DFT results

Crystal	Method	Remark	Nearest surface Cu distance from adsorbate Zn [Å]	Nearest surface Cu distance from adsorbate Cl [Å]	Intra-adsorbate Zn–Cl bond length [Å]
ZnCl$_{2}$* on Cu(111)	rev-vdW-DF2	some starts fell apart, so it may be short-lived	2.47	2.45	2.32